Calculated properties

When Mg3RhPt2 in P4/mmm is calculated with r2SCAN, the resistivity times mean free path along worst axis is 19.1 ×10⁻¹⁶ Ω m².
When hexagonal V<sub>2</sub>HfB<sub>6</sub> in P6/mmm is calculated with r2SCAN, the volume is 8.5 Å³ per atom.
When YMgBi2 in P4/nmm is calculated with r2SCAN+rVV10, the magnetic moment is 0.13 μB per atom.
When Cu6Sn5 in C2/c is calculated with r2SCAN, the states at the Fermi level per eV per atom of its element (Cu 3d) is 0.093, the states at the Fermi level per eV per atom of its element (Sn 5s) is 0.10 and the states at the Fermi level per eV per atom of its element (Sn 5p) is 0.37.
We ran r2SCAN on hexagonal AuMgAs in P6<sub>3</sub>mc and found that its formation energy is -0.44 eV per atom.
We ran r2SCAN+rVV10 on RaGa2Br8 in C2/m and found that its mean Bader charge (Ra) is 1.65 e, its mean Bader charge (Ga) is 1.41 e and its mean Bader charge (Br) is -0.56 e.
We ran r2SCAN+rVV10 on MnAl2Te4 in I-42m and found that its bulk over shear modulus is 1.98, its longitudinal sound speed is 3.51 km/s, its transverse sound speed is 1.93 km/s, its mean sound speed is 2.15 km/s, its Debye temperature is 203 K and its minimum lattice thermal conductivity is 0.41 W/(m K).
We ran r2SCAN shifted to the HSE06 gap on orthorhombic TiAl<sub>4</sub>La<sub>4</sub>SrO<sub>15</sub> in Cmmm and found that its refractive index at long wavelengths is 2.05, its electronic permittivity is 4.21, its refractive index at 589 nm is 2.09, its birefringence at long wavelengths is 0.011, its birefringence at 589 nm is 0.013 and its Abbe number is 37.
When monoclinic ZnRh<sub>6</sub>Ni in C2/m is calculated with r2SCAN, the elastic constant (C11) is 401 GPa, the elastic constant (C12) is 190 GPa, the elastic constant (C13) is 146 GPa, the elastic constant (C22) is 354 GPa, the elastic constant (C23) is 195 GPa and the elastic constant (C33) is 395 GPa.
Experimentally, SiO2 (amorphous, fused quartz fiber) has a density of 2.2 g/cm³. We ran r2SCAN on zeolite SSZ-24 (SiO2) in P6/mcc and found that its density is 1.70 g/cm³.
When TaNbCAs in P63mc is calculated with r2SCAN, the shear modulus is 135 GPa, the Young's modulus is 337 GPa, the Poisson ratio is 0.25, the density is 10.5 g/cm³, the hydrostatic bulk modulus is 223 GPa and the universal anisotropy index is 0.29.
We ran HSE06 on triclinic C<sub>10</sub>H<sub>12</sub>I<sub>2</sub>N<sub>2</sub> in P-1 and found that its theoretical least direct gap is 3.31 eV, its theoretical band gap with spin-orbit coupling is 3.06 eV and its theoretical least direct gap with spin-orbit coupling is 3.08 eV.